Computed values

Calculations on the gas-phase dissociative ionization e⁻ + BCl2(NHtBu) → BCl(NHtBu) + Cl⁺ + 2 e⁻ with PBE0-D3(BJ)//ωB97X-D3(BJ) (remark: not checked against measurements) yield a thermochemical threshold energy at 0 K of 17.99 eV.